Calculated properties

We ran r²SCAN ΔSCF on B on Si's site in HfSiO4 (I41/amd) (charge -1, atom: Si with 4 O at 1.62 to 1.63 Å, 3.6 Å from the defect) (remark: such values missed their lab check; the frozen core may make Si's shifts 10 to 20% too large) and found that its core-level Si 2p binding-energy shift (relative to the perfect crystal) is -0.27 eV, its initial-state part of the Si 2p shift (relative to the perfect crystal) is -0.27 eV and its final-state (screening) part of the Si 2p shift (relative to the perfect crystal) is 0.00 eV.
When tetragonal (P42/nmc) Hf0.5Zr0.5O2 with Si on 6.25% of the cation sites (clamped to the polar phase's (001) plane at +2% biaxial strain, in its own lowest orientation, one quasi-random Hf15Zr15Si2O64 cell) is calculated with r²SCAN+rVV10 (remark: the tetragonal cell is distorted, and is tetragonal only on average), the effective coordination number of Si is 4.0, the mean bond length of Si is 1.673 Å, the effective coordination number of Hf is 6.0, the mean bond length of Hf is 2.115 Å, the effective coordination number of Zr is 6.3 and the mean bond length of Zr is 2.141 Å.
When *Sc(C₂H₅)I₂ + *H → *ScI₂ + *C₂H₆ on the mixed Al/Sc-terminated Al₃Sc(111) surface is calculated with rev-vdW-DF2 (remark: this method puts whole depositions too far uphill), the reaction energy (each species adsorbed separately) is 0.09 eV.
We ran BEEF-vdW on rev-vdW-DF2 geometries on an ordered monolayer of the alcohol C8H18O (R-OH → RO* + ½ H2, R = octyl) on bare W(110) (4.04 molecules per nm², 2 per cell) (remark: this kind of calculation missed its lab check; such changes were mostly too negative) and found that its change in work function on coating is -2.16 eV.
We ran GGA-PBEsol on C_O in the TiN(001)/m-HfO₂(010)/TiN(001) stack (distance to the outermost electrode plane 2.2 Å, interface 1, neighbours: 3 Hf, 1 Ti, sheet density 9.4×10¹³ cm⁻²) (remark: one site in one model; includes another atom's leaving its site; includes a wider rearrangement of the stack; only its sign was checked against measurements) and found that its shift of the electron barrier (positive if the effective work function rises) is 0.12 eV.
When a vacancy of N next to interstitial H in β-Si3N4 (P63/m) (charge -1, spin 1/2, on the N site with 3 Si at a mean 1.74 Å, about C1 symmetry, nucleus: Si with 1 H at 1.58 Å and 3 N at 1.74 to 1.77 Å, with the most spin) is calculated with r²SCAN on HSE06 geometries (remark: this charge is never the stable one; the isotropic part lacks core polarization), the isotropic ²⁹Si hyperfine coupling a is -538 MHz and the axial ²⁹Si hyperfine coupling b (A∥ = a + 2b) is -32.3 MHz.
When a Cl atom (bonded to 3 Mo of the surface; one of 2 alike) of reacted AlCl3 (split into AlCl (on Mo) and 2 × Cl (on Mo)) on clean (110) surface of molybdenum (θ = 0.89 nm⁻²) is calculated with r²SCAN ΔSCF on r²SCAN+rVV10 geometries (remark: not checked against measurements; other products may be lower), the core-level Cl 2p3/2 binding-energy shift (relative to Cl bonded to Al in gaseous AlCl3, after adding the adsorbate-free surface's work function) is -2.38 eV, the initial-state part of the Cl 2p3/2 shift (relative to Cl bonded to Al in gaseous AlCl3, after adding the adsorbate-free surface's work function) is 1.03 eV and the final-state (screening) part of the Cl 2p3/2 shift (relative to Cl bonded to Al in gaseous AlCl3, after adding the adsorbate-free surface's work function) is -3.41 eV.
We ran rev-vdW-DF2 on the reaction Co(iPr-amd)* → Co(CH3CH(CH3)NC(CH3)NC(CH3)CH3)* + H* on Co/Si-terminated CoSi(100) (iPr-amd: N,N'-diisopropylacetamidinate) (remark: this method missed its lab check; the barrier may be too low, as DFT didn't follow the whole path) and found that its activation barrier from the adsorbed reactant is 1.20 eV.
When AuIn2 (Fm-3m) (averaged over orientations, single crystal with fully diffuse surfaces) is calculated with RPBE + a Boltzmann size-effect model (remark: not checked against measurements; its bulk resistivity comes from a calculation that missed its lab check), the thin-film resistivity at 295 K (5 nm thick) is 21.2 μΩ cm, the thin-film resistivity at 295 K (10 nm thick) is 15.6 μΩ cm, the thin-film resistivity at 295 K (20 nm thick) is 12.6 μΩ cm and the thin-film resistivity at 295 K (50 nm thick) is 10.8 μΩ cm.
When an ordered monolayer of the carboxylic acid C7H6O2 (R-COOH → RCOO* + H*, R = phenyl, H* on a surface anion) on bare Cu2O(111) (3.23 molecules per nm², 1 per cell) is calculated with BEEF-vdW on rev-vdW-DF2 geometries (remark: not checked against measurements; a non-stoichiometric surface may be more stable; protons moved, so the layer isn't quite the equation's product; includes a rearrangement of the surface), the reaction energy per molecule (from the uncoated surface and the gas, negative if favourable) is -1.56 eV.
We ran GGA-PBEsol on randomly placed Si atoms on Rh sites in Rh2Si (Pnma) (6.2 per 100 lattice sites, or 9% of the Rh sites) (remark: the perfect host distorts too) and found that its density is 9.28 g/cm³ and its volume change from the perfect crystal with as many sites (uncertain by 0.5 points or more) is 1.1 %.
We ran r²SCAN on a Ge dangling bond bonded to two Si atoms and one Ge atom near the interface between SiO₂ and fully relaxed Si₀.₂₅Ge₀.₇₅(001) (1.4 Å into the Si0.25Ge0.75 from interface 1, total charge 0, reaction: Ge• + H2 → Ge-H + H) (remark: one path at one site in one model; the released atom ends up bonded, not free; only H's modes are counted; the same calculation in HSE06 missed its lab check) and found that its zero-point correction to the forward barrier (with hydrogen) is -0.148 eV, its zero-point correction to the forward barrier (with deuterium) is -0.105 eV, its zero-point correction to the reverse barrier (with hydrogen) is -0.187 eV, its zero-point correction to the reverse barrier (with deuterium) is -0.132 eV, its zero-point correction to the reaction energy (with hydrogen) is 0.039 eV and its zero-point correction to the reaction energy (with deuterium) is 0.027 eV.
When the reaction CCN* → C2* + N* on Al-terminated γ-TiAl(110) is calculated with RPBE//rev-vdW-DF2, the activation barrier from the adsorbed reactant is 0.57 eV.
When a Si atom (in C3H9Si; bonded to 3 C, and to O of the surface) of the adsorbed product of the step O-H* + SiMe3(NMe2) → O-SiMe3* + HNMe2 on Si(100)-(2×1) with every dimer capped by one OH and one H, the OH groups aligned on one side of the row (θ = 0.85 nm⁻²) is calculated with r²SCAN ΔSCF on r²SCAN+rVV10 geometries (remark: not checked against measurements; the product may have lower forms), the core-level Si 2p3/2 binding-energy shift (relative to Si bonded to N and 3 C in gaseous SiMe3(NMe2)) is -0.50 eV, the initial-state part of the Si 2p3/2 shift (relative to Si bonded to N and 3 C in gaseous SiMe3(NMe2)) is 0.61 eV and the final-state (screening) part of the Si 2p3/2 shift (relative to Si bonded to N and 3 C in gaseous SiMe3(NMe2)) is -1.11 eV.
When an H atom (of a hydroxyl; nearest O at 0.982 and 1.96 Å; its O has Zn at 1.98 Å (which has 4 O), In at 2.17 Å (5 O), In at 2.58 Å (5 O)) at interstitial H (charge +1; as a hydroxyl; nearest metals Zn at 2.5 Å, In at 2.6 Å, In at 2.9 Å, In at 3.1 Å and Ga at 3.2 Å) in amorphous indium gallium zinc oxide with an atomic ratio of In:Ga:Zn = 4:2:3 is calculated with LAK on r²SCAN geometries (remark: such values missed their lab check, which had only other elements; a learned potential made the glass), the quadrupole coupling C_Q of ²H is 0.244 MHz and the field-gradient asymmetry η is 0.06.
We ran r²SCAN-D4//ωB97X-D3(BJ) on CH₃⁻ formation from gaseous C₃H₆ by electron-induced ion-pair dissociation, leaving C₂H₃⁺ (parent molecule: propene) (remark: not checked against measurements) and found that its thermochemical threshold energy at 0 K is 12.84 eV.
When SiH3(NMe2) adsorbed on fluorinated monoclinic ZrO2(-111), with 18.0 F per nm² (undissociated, 0.75 molecules/nm²) is calculated with rev-vdW-DF2//r²SCAN+rVV10 (remark: not checked against measurements; the surface is metastable, as it has a lower form; a bond of the surface opens), the adsorption energy (negative if bound) is -0.60 eV.
We ran r²SCAN+rVV10 on the clean Al(110) surface after uptake of 1.1 F atoms/nm² (0.90 nm² slab cell) (remark: this method missed its lab check on level shifts) and found that its work function is 4.68 eV and its change in work function from the unmodified surface is 0.50 eV.
When a Ga atom (bonded to 4 O; 2.37 Å from the defect) at interstitial H (charge -1; as a hydroxyl; nearest metals Ga at 2.4 Å, Ga at 2.5 Å, Zn at 2.5 Å, Zn at 2.7 Å and In at 2.9 Å) in underdense amorphous InGaZnO₄ of density 5.53 g/cm³ is calculated with r²SCAN (remark: not checked against measurements; a learned potential made the glass; metals trap two of the electrons, and in HSE06 such forms are almost never as stable as charge +1; includes a lasting rearrangement of the glass; without the cell's charged background, about 0.2 eV higher per unit of positive charge; with the core hole its sign may differ), the initial-state Ga 1s binding-energy shift (relative to its element's mean in the defect-free film) is 0.32 eV and the initial-state Ga 1s binding-energy shift (relative to the same atom without the defect) is 0.13 eV.
We ran LDA on r²SCAN+rVV10 geometries on the 180° domain wall on (010) in polar orthorhombic (Pca21) Zr₀.₈₇₅Ti₀.₁₂₅O₂ (tetragonal mode unchanged in sign across the wall, no offset between polar layers, one random occupation of a 216-site cell) (remark: not checked against measurements; the walls aren't all flat) and found that its wall energy is 254 mJ/m².
We ran PBEsol + Boltzmann transport with a constant mean free path on TaPt2 (Cmcm) (r2SCAN structure, axes c < b < a) (remark: not checked against measurements) and found that its transverse orbital magnetoresistance Δρ/ρ (averaged over three axes, with field times mean free path at 100 T nm) is 0.52 %, its transverse orbital magnetoresistance Δρ/ρ (averaged over three axes, with field times mean free path at 1000 T nm) is 25 %, its longitudinal orbital magnetoresistance Δρ/ρ (averaged over three axes, with field times mean free path at 100 T nm) is 0.27 % and its longitudinal orbital magnetoresistance Δρ/ρ (averaged over three axes, with field times mean free path at 1000 T nm) is 8.9 %.
When ZB AlN containing 12.5% boron and 12.5% yttrium (cation basis) (unstressed, disorder represented by a single Al₃₆B₆Y₆N₄₈ quasirandom cell) is calculated with r²SCAN (remark: not checked against measurements), the energy relative to the wurtzite phase is 51.2 meV per formula unit.
When the 10 O atoms (those within 4 Å of the defect) at an O vacancy (charge +2; the missing O was bonded to 4 In; nearest metals In at 2.1 Å, In at 2.4 Å, In at 2.6 Å, In at 2.6 Å and Zn at 3.4 Å) in amorphous indium gallium zinc oxide with an atomic ratio of In:Ga:Zn = 10:1:1 is calculated with r²SCAN (remark: not checked against measurements; a learned potential made the glass; without the cell's charged background, about 0.2 eV higher per unit of positive charge), the mean initial-state O 1s binding-energy shift (relative to the same atoms without the defect) is 0.27 eV.
We ran r²SCAN+rVV10 on Y,Ce-codoped polar orthorhombic (Pca2_1) Hf₀.₅Zr₀.₅O₂ with Y on 12.5% and Ce on 6.25% of the cation sites and compensating vacancies on 3.12% of the O sites (σ = 0, Hf₁₃Zr₁₃Y₄Ce₂O₆₂ SQS (one configuration), homogeneous P reversal through Pbcm, O anions traversing the metal planes) (remark: not checked against measurements; the polar phase is strongly distorted; a more distorted form of the stress-free polar phase is lower) and found that its switching barrier is 137.7 meV per formula unit, its energy of the reversed state relative to the start, with the dopants left in place is 52.5 meV per formula unit and its spontaneous polarization (half the charge switched along c) is 75.4 μC/cm².
We ran rev-vdW-DF2 on the band of the Mo-F stretch of F bonded to Mo (one mode per cell) at the reacting site after the step O-MoF5* + H2O → O-MoF4(OH)* + HF (earlier: MoF6 binds at O-H and loses F as HF) on (0001)-oriented α-Al₂O₃ with a hydroxylated surface (15.3 bridging OH sites/nm²) (1.4 nm² per periodic cell) (remark: such values missed their lab check in r2SCAN+rVV10; the product may have lower forms) and found that its harmonic wavenumber is 667 cm-1.
We ran harmonic transition-state theory on rev-vdW-DF2 on the step in which adsorbed TaF₅ and adsorbed SiCl₃ react to give adsorbed TaF₄ and adsorbed SiCl₃F on Si-terminated TaSi₂(101̄2) (remark: this method missed its lab check on barriers; further bonds break past the saddle) and found that its log10 of the forward rate constant in s⁻¹ (200 °C, per site at unit coverages) is 2.1, its log10 of the forward rate constant in s⁻¹ (300 °C, per site at unit coverages) is 3.8, its log10 of the forward rate constant in s⁻¹ (400 °C, per site at unit coverages) is 5.0 and its log10 of the backward rate constant in s⁻¹ (300 °C, per site at unit coverages) is 5.0.
When the band of the bend of CH bonded to two C (mixed with the motion of the slab's own bonds; the 7th highest in wavenumber of 7 such; one mode per cell) at the reacting site after the step O-H* + SiPh(OMe)3 → O-SiPh(OMe)2* + MeOH on α-cristobalite SiO₂(101) with a single-silanol density of 4.9 nm⁻² (1.6 nm² per periodic cell) is calculated with rev-vdW-DF2 (remark: not checked against measurements; the product may have lower forms; less sure, as it couples to atoms that were held), the infrared intensity (per cell, field normal to the surface) is 2.7 km/mol.
When a surface Co atom (bonded to 9 Co, and to B of the adsorbate; level with the adsorbate-free surface's top heavy atom; one of 3 alike) beside reacted BCl3 (split into BCl (on Co) and 2 × Cl (on Co)) on clean (0001) surface of cobalt (θ = 1.19 nm⁻²) is calculated with r²SCAN on r²SCAN+rVV10 geometries (remark: other products may be lower), the Bader charge of Co (ground state) is 0.01 e, the Bader charge of Co (with the core hole, counting its charge) is -0.10 e, the local spin moment of Co (ground state) is 1.67 μB and the local spin moment of Co (with the core hole) is 0.34 μB.
We ran r²SCAN+rVV10 on a Cl atom (bonded to 3 Ru of the surface) of reacted ClF3 (split into Cl (on Ru) and 3 × F (on Ru)) on (0001) face of ruthenium with 25% of its hcp hollows filled by oxygen in a 2×2 superstructure (θ = 0.99 nm⁻²) (remark: other products may be lower) and found that its bond length Cl-Ru (to the surface) is 2.44 Å and its height above the adsorbate-free surface's top heavy atom is 0.8 Å.
When CN adsorbed on the (110) facet of Al₃Ti with Al as the terminating layer is calculated with r²SCAN+rVV10//rev-vdW-DF2 (remark: the same calculation in rev-vdW-DF2 missed its lab check), the formation energy (against CH4(g), NH3(g) and H2(g)) is 2.39 eV.
We ran PBEsol on HSE06 geometries on an O vacancy with added H (charge +3; 1.2 Å into the amorphous InGaZnO4 from the interface; nearest its centre are H at 0.0 Å, O at 1.0 Å and O at 1.8 Å) in a stack of amorphous InGaZnO₄ capped with amorphous SiO₂ (remark: atoms' shifts narrowly missed their lab check; one small model of the interface; includes a wider rearrangement of the stack; atoms move off their sites; the passivant doesn't stay bonded at the defect) and found that its initial-state O 1s binding-energy shift caused by the defect (one atom 3.4 Å from the defect's centre) is 1.01 eV, its initial-state O 1s binding-energy shift caused by the defect (one atom 3.8 Å from the defect's centre, the 3rd highest in value of 3 sorts there) is 0.40 eV, its initial-state O 1s binding-energy shift caused by the defect (one atom 3.8 Å from the defect's centre, the 2nd highest in value of 3 sorts there) is 0.49 eV and its initial-state O 1s binding-energy shift caused by the defect (one atom 3.8 Å from the defect's centre, the highest in value of 3 sorts there) is 1.72 eV.
When CsCl-type IrAl(110) with 7.9 O atoms per nm², deposited at random and annealed (mean of 2 samples, 101 Å² surface cell) is calculated with PBEsol + Boltzmann transport (remark: the same calculation in r2SCAN missed its lab check on pure metals; a wider cell would probably scatter more), the diffuseness 1 - p of electron scattering (share of drift momentum lost, 0 if specular) is 0.442, the added resistivity times thickness per surface of a thick film (averaged over current directions) is 18.06 μΩ cm nm, the added resistivity times thickness per surface of a thick film (current along [001]) is 12.54 μΩ cm nm and the added resistivity times thickness per surface of a thick film (current along [1-10]) is 23.40 μΩ cm nm.